1. Ti-Zn-Al compound Ti12ZnAl3 in P4/mmm, No. 123: r²SCAN mean Bader charge on titanium atoms 0.47 e, mean Bader charge on zinc atoms -1.56 e, mean Bader charge on aluminum atoms -1.37 e
2. Pd-Pt-Zn compound PdPtZn3 in Cmcm, No. 63: r²SCAN mean Bader charge on palladium atoms -0.44 e, mean Bader charge on platinum atoms -0.93 e, mean Bader charge on zinc atoms 0.46 e
3. Cs3Fe2Br9 (cesium iron bromide) in P6_3/mmc, No. 194: r2SCAN+U+rVV10 mean Bader charge on cesium atoms 0.86 e, mean Bader charge on iron atoms 1.47 e, mean Bader charge on bromine atoms -0.61 e
4. SrRuTaO6 (strontium ruthenium tantalum oxide) in P312, No. 149: r²SCAN mean Bader charge on strontium atoms 1.71 e, mean Bader charge on ruthenium atoms 2.15 e, mean Bader charge on tantalum atoms 3.00 e, mean Bader charge on oxygen atoms -1.14 e
5. Cu-Sn compound Cu5Sn in Cmmm, No. 65: r²SCAN mean Bader charge on copper atoms -0.05 e, mean Bader charge on tin atoms 0.27 e
6. Sr-Ir-Sn compound SrIrSn2 in P2_1/m, No. 11: r²SCAN mean Bader charge on strontium atoms 1.42 e, mean Bader charge on iridium atoms -1.47 e, mean Bader charge on tin atoms 0.02 e
7. Rb3Sc3US8 (rubidium scandium uranium sulfide) in R-3m, No. 166: r2SCAN+rVV10 mean Bader charge on rubidium atoms 0.81 e, mean Bader charge on scandium atoms 1.89 e, mean Bader charge on uranium atoms 2.11 e, mean Bader charge on sulfur atoms -1.28 e
8. Co-Pt-Cu compound CoPt4Cu in P4/mmm, No. 123: r²SCAN mean Bader charge on cobalt atoms 0.64 e, mean Bader charge on platinum atoms -0.26 e, mean Bader charge on copper atoms 0.41 e
9. Nb3VS8 (niobium vanadium sulfide) in R-3m, No. 166: r2SCAN+rVV10 mean Bader charge on niobium atoms 1.90 e, mean Bader charge on vanadium atoms 1.50 e, mean Bader charge on sulfur atoms -0.90 e
10. NaInMo2O8 (sodium indium molybdenum oxide) in P-1, No. 2: r²SCAN mean Bader charge on sodium atoms 0.91 e, mean Bader charge on indium atoms 2.10 e, mean Bader charge on molybdenum atoms 2.75 e, mean Bader charge on oxygen atoms -1.06 e
11. NaLiPu2Br8 (sodium lithium plutonium bromide) in P2/m, No. 10: r2SCAN+U mean Bader charge on sodium atoms 0.88 e, mean Bader charge on lithium atoms 0.92 e, mean Bader charge on plutonium atoms 1.96 e, mean Bader charge on bromine atoms -0.72 e
12. Sc2TaGe2 (scandium tantalum germanide) in P4/mbm, No. 127: r²SCAN mean Bader charge on scandium atoms 1.50 e, mean Bader charge on tantalum atoms 0.12 e, mean Bader charge on germanium atoms -1.56 e
13. C7H4Ag2O6S in C2/c, No. 15: r2SCAN+rVV10 mean Bader charge on silver atoms 0.71 e, mean Bader charge on hydrogen atoms 0.24 e, mean Bader charge on carbon atoms 0.29 e, mean Bader charge on oxygen atoms -1.30 e, mean Bader charge on sulfur atoms 3.36 e
14. Y-Mg-In compound Y2Mg3In4 in Cmce, No. 64: r²SCAN mean Bader charge on yttrium atoms 1.48 e, mean Bader charge on magnesium atoms 1.39 e, mean Bader charge on indium atoms -1.78 e
15. Cs2Hg2NpSe5 (cesium mercury neptunium selenide) in P2/c, No. 13: r2SCAN+rVV10 mean Bader charge on cesium atoms 0.80 e, mean Bader charge on mercury atoms 0.33 e, mean Bader charge on neptunium atoms 1.92 e, mean Bader charge on selenium atoms -0.84 e
16. AgSn4Te5 (silver tin telluride) in I4/mmm, No. 139: r2SCAN+rVV10 mean Bader charge on silver atoms 0.25 e, mean Bader charge on tin atoms 0.69 e, mean Bader charge on tellurium atoms -0.60 e
17. La4As2N2Se in C2/m: r2SCAN+rVV10 mean Bader charge on lanthanum atoms 1.76 e, mean Bader charge on arsenic atoms -1.19 e, mean Bader charge on nitrogen atoms -1.65 e, mean Bader charge on selenium atoms -1.35 e
18. Nb6C5O in C2/m, No. 12: r²SCAN mean Bader charge on niobium atoms 1.80 e, mean Bader charge on carbon atoms -1.87 e, mean Bader charge on oxygen atoms -1.42 e
19. Pd-Cu-Zn compound Pd3Cu2Zn in P4/mmm, No. 123: r²SCAN mean Bader charge on palladium atoms -0.33 e, mean Bader charge on copper atoms 0.23 e, mean Bader charge on zinc atoms 0.51 e
20. MgMn10N8 (magnesium manganese nitride) in C2/m, No. 12: r²SCAN mean Bader charge on magnesium atoms 1.69 e, mean Bader charge on manganese atoms 1.14 e, mean Bader charge on nitrogen atoms -1.64 e
21. NaGd(NH2)4 in C2/c, No. 15: r²SCAN mean Bader charge on sodium atoms 0.87 e, mean Bader charge on gadolinium atoms 2.14 e, mean Bader charge on nitrogen atoms -1.40 e, mean Bader charge on hydrogen atoms 0.32 e
22. AcTiO3Cl in C2/m, No. 12: r²SCAN mean Bader charge on actinium atoms 2.30 e, mean Bader charge on titanium atoms 2.34 e, mean Bader charge on oxygen atoms -1.28 e, mean Bader charge on chlorine atoms -0.81 e
23. NaCa2ScCl8 (sodium calcium scandium chloride) in P2/m, No. 10: r2SCAN+rVV10 mean Bader charge on sodium atoms 0.89 e, mean Bader charge on calcium atoms 1.61 e, mean Bader charge on scandium atoms 2.04 e, mean Bader charge on chlorine atoms -0.77 e
24. K3NaOs2O8 (potassium sodium osmium oxide) in P-3m1, No. 164: r²SCAN mean Bader charge on potassium atoms 0.87 e, mean Bader charge on sodium atoms 0.90 e, mean Bader charge on osmium atoms 2.30 e, mean Bader charge on oxygen atoms -1.02 e
25. YPd2Ga5 in Immm: r²SCAN mean Bader charge on yttrium atoms 1.76 e, mean Bader charge on palladium atoms -1.09 e, mean Bader charge on gallium atoms 0.08 e
26. Th2CuSi3 (thorium copper silicide) in P-6m2, No. 187: r²SCAN mean Bader charge on thorium atoms 1.68 e, mean Bader charge on copper atoms -0.69 e, mean Bader charge on silicon atoms -0.89 e
27. C20H28N4NiO14 in P-1, No. 2: r2SCAN+rVV10 mean Bader charge on nitrogen atoms -1.35 e, mean Bader charge on hydrogen atoms 0.42 e, mean Bader charge on nickel atoms 1.36 e, mean Bader charge on carbon atoms 0.50 e, mean Bader charge on oxygen atoms -1.27 e
28. C4H12Cl2CuN20 in P4nc, No. 104: r2SCAN+rVV10 mean Bader charge on copper atoms 1.17 e, mean Bader charge on carbon atoms 1.69 e, mean Bader charge on nitrogen atoms -0.62 e, mean Bader charge on hydrogen atoms 0.50 e, mean Bader charge on chlorine atoms -0.75 e
29. CuGeO3 in P-1, No. 2: r2SCAN+U mean Bader charge on copper atoms 1.29 e, mean Bader charge on germanium atoms 2.46 e, mean Bader charge on oxygen atoms -1.25 e
30. Mg4PdPtSi2 (magnesium palladium platinum silicide) in P-6m2, No. 187: r²SCAN mean Bader charge on magnesium atoms 1.56 e, mean Bader charge on palladium atoms -2.48 e, mean Bader charge on platinum atoms -3.11 e, mean Bader charge on silicon atoms -0.32 e
31. FrSnBr3 in Pm-3m: r2SCAN+rVV10 mean Bader charge on francium atoms 0.88 e, mean Bader charge on tin atoms 1.18 e, mean Bader charge on bromine atoms -0.69 e
32. CoRe2O8·4H2O in P-1: r2SCAN+U+rVV10 mean Bader charge on cobalt atoms 1.51 e, mean Bader charge on rhenium atoms 2.95 e, mean Bader charge on oxygen atoms -1.04 e, mean Bader charge on hydrogen atoms 0.64 e